Compound  Symmetry  System  Functional  N(E) within ~0.4 eV of E$_F$ [states/eV per atom]
Sn$_2$Zn$_3$CuPt  P6$_3$/mmc  neutral Zn-on-Sn antisite defect (Zn$_{\mathrm{Sn}}$), 42-atom cell  DFT-LDA  0.259
ZnNiPtHf  I-4m2  Zr replacing Hf (Zr$_{\mathrm{Hf}}$), 1 in 8  HSE06 hybrid DFT  0.300